## clean InN(11$\bar{2}$0) surface, reaction InCH3(g) → InCH3* (adsorption of a growth species), surface supercell of 1.40 nm²
rev-vdW-DF2//r²SCAN+rVV10 results
remark: not checked against measurements
energy of adsorption (negative when energetically favourable): -2.07 eV

## one H$_2$O molecule on suspended monolayer h-BN containing an 16-atom pore of four rings fused as in pyrene, edged by 10 atoms each terminated with one H, after relaxation the defect differs on its two sides, one called upper
rev-vdW-DF2 on r²SCAN+rVV10 geometries results
remark: r2SCAN+rVV10 missed its lab check on the few such cases measured
upper-side physisorption energy E$_{ads}$, negative for binding: -0.330 eV

## atomic B on the TiN(100) surface, 1.4 B/nm², most stable site
RPBE on rescaled rev-vdW-DF2 geometries results
remark: the same calculation in rev-vdW-DF2 missed its lab check on pure metals
B chemisorption energy (gas ref. BH$_3$ − 3/2 H$_2$, exothermic negative): 0.94 eV

## atomic B adsorbate on the Al-terminated NiAl (100) facet, 1.5 B/nm², most stable site
r²SCAN+rVV10 on rescaled rev-vdW-DF2 geometries results
remark: the same calculation in rev-vdW-DF2 missed its lab check on pure metals; the clean slab may be magnetic
B chemisorption energy (gas ref. BH$_3$ − 3/2 H$_2$, exothermic negative): -1.16 eV

## one CO molecule on free-standing monolayer H-phase MoS$_2$ with a hole of one hexagonal ring (three Mo and three S columns)
HSE06-D3(BJ) on r²SCAN+rVV10 geometries results
remark: r2SCAN+rVV10 missed its lab check on the few such cases measured; the empty sheet may be in a higher spin state; the molecule can also react with the sheet
adsorption energy E$_{ads}$ in the physisorbed state (negative when bound): -0.191 eV

## atomic F on the Ni/Si-terminated NiSi(010) surface, axes b < a < c, 1.7 F atoms/nm², most stable site
BEEF-vdW on rescaled rev-vdW-DF2 geometries results
remark: the same calculation in rev-vdW-DF2 missed its lab check on pure metals
adsorption energy of F referenced to gaseous HF minus ½ H$_2$, negative if exothermic: -1.58 eV

## one CO molecule on free-standing graphene with a six-atom pore (one ring)
RPBE-D3(0) on r²SCAN+rVV10 geometries results
remark: r2SCAN+rVV10 missed its lab check on the few such cases measured; the molecule can also react with the sheet
adsorption energy E$_{ads}$ in the physisorbed state (negative when bound): -0.128 eV

## P_ad on the (111) face of Pt, 2.1 P/nm², most stable site
RPBE on rescaled rev-vdW-DF2 geometries results
remark: the same calculation in rev-vdW-DF2 missed its lab check on pure metals
P chemisorption energy (gas ref. PH$_3$ − 3/2 H$_2$, exothermic negative): -1.97 eV